Simulation summary

| Compound | Space group | Case | Theory | Remark | Result |
|---|---|---|---|---|---|
| TaRuPtCu | Pmmm, No. 47 | - | MACE-MPA-0 (machine-learned potential) | - | Voigt–Reuss–Hill shear modulus 100.2 GPa; Hill-averaged Young's modulus 266.8 GPa; polycrystalline Poisson's ratio ν (Hill average) 0.332; v_L (polycrystal) 5.072 km/s; polycrystalline transverse sound velocity 2.545 km/s; elastic-constant Debye temperature T_D 348.4 K |
| Si3Ge2Sn | I-4m2, No. 119 | -3.6% strain along [001], no Poisson relaxation | LDA | - | energy difference ΔE with respect to the unstrained lattice 11.48 meV atom⁻¹; longitudinal stress in uniaxial tension (+) or compression (−) -4.441 GPa |
| Cu2NiSiO4 | P2/m, No. 10 | ε_[001] = -0.8%, uniaxial | GGA-PBEsol | - | V/N 10 Å³/atom |
| Al7As2Sb5 | R3m, No. 160 | ε_[11-20] = -2%, uniaxial | GGA-PBEsol | - | V/N 27 Å³/atom |
| NaLa2TaS4O2 | P1, No. 1 | - | GGA-PBEsol | without LO-TO splitting | highest Γ-point phonon frequency 632 1/cm |
| ZrSSe | P21/m, No. 11 | (100) in-plane biaxial strain of +1.5%, no out-of-plane cell relaxation | rVV10 | - | energy difference ΔE with respect to the unstrained lattice 4.767 meV atom⁻¹; average in-plane normal stress (+ tensile, − compressive) 1.996 GPa |
| Sc3In2Sn | P4/mmm | - | r²SCAN | - | density of electronic states g(E) within roughly 0.4 eV on either side of the Fermi level 0.881 states/eV per atom; highest zone-center phonon frequency of the computed cell 241.1 1/cm |
| BaGeTeO6 | P-6c2, No. 188 | - | vdW-DF2 | - | C33 109.7 GPa; C44 31.11 GPa; polycrystalline Poisson's ratio ν (Hill average) 0.297; v_L (polycrystal) 5.263 km/s; polycrystalline transverse sound velocity 2.828 km/s; elastic-constant Debye temperature T_D 374.6 K |
| CClF3 | Cmc21 | - | rVV10 | - | lowest optical-branch frequency at the BZ center (negative for an imaginary mode) 31.26 1/cm |
| In6GaSbAs6 | R3m, No. 160 | - | GGA-PBEsol | - | ΔH_f -0.2 eV/atom |
| Ru5Al2 | R-3m | on the lattice of Fe5Al2 | HSE | - | density of electronic states g(E) within roughly 0.2 eV on either side of the Fermi level 0.409 states/eV per atom; spin polarization near the Fermi level 17.10 %; highest spin moment of any atom 1.587 Bohr magnetons |
| Sn3Se4TeS | Cm, No. 8 | - | rVV10 | without LO-TO splitting | highest Γ-point phonon frequency 251 1/cm |
| WVS3Se | P3m1 | +1.5% biaxial strain in the (0001) plane | HSE06+D3(BJ) | - | V/N 17 Å³/atom |
| Pd4PtAg4 | I4/mmm, No. 139 | ε_[001] = -2%, uniaxial | PBEsol+DMFT | - | max. long-lived d moment (PM state) 0.034 Bohr magnetons; largest instantaneous d-electron local moment 0.646 Bohr magnetons; m*/m_band 1.042 |
| Sc3NiGa3Si2 | P-62m, No. 189 | - | r²SCAN-L | - | ΔH_f -0.7 eV/atom |
| ordered Cd0.4Hg0.6Te | R3m, No. 160 | under biaxial strain of -3% in the (0001) plane | r²SCAN | - | a 4.508 Å; c 58.20 Å; calculated density 7.124 g/cm³; average distance from each atom to its closest neighbor 2.809 Å; shortest Te nearest-neighbour distance 2.803 Å; longest Te bond length in the first coordination shell 2.827 Å |
| PdPtTe2 | Pmmm, No. 47 | - | PET-OMat-S (machine-learned potential) | - | lowest optical-branch frequency at the BZ center (negative for an imaginary mode) 75.77 1/cm |
| ZrTi2S2Se4 | C2, No. 5 | - | PBEsol+DMFT | - | max. long-lived d moment (PM state) 0.042 Bohr magnetons; largest instantaneous d-electron local moment 1.448 Bohr magnetons |
| BiTeS | C2/m | +1.2% uniaxial strain along [010] | GGA-PBEsol | doubtful | longest S bond length in the first coordination shell 2.990 Å |
| A15 Ti3Pt | - | 1.5 GPa | r²SCAN | - | lowest optical-branch frequency at the BZ center (negative for an imaginary mode) 118.1 1/cm |
| Li2ZnBr2Cl2 | Cmm2, No. 35 | - | LDA | - | ΔH_f -1.6 eV/atom |
| W2AuPd3 | Pmm2, No. 25 | - | r²SCAN+SOC | - | ΔH_f 0.1 eV/atom |
| Cr4Mg | I4/m | - | r²SCAN | - | calculated density 6.183 g/cm³; average distance from each atom to its closest neighbor 2.496 Å; a 6.621 Å; c 2.847 Å; average of the 14 shortest interatomic distances from the Mg site 2.735 Å |
| Ta8Hg | I4/mmm, No. 139 | - | r²SCAN | - | lowest optical-branch frequency at the BZ center (negative for an imaginary mode) 75.09 1/cm |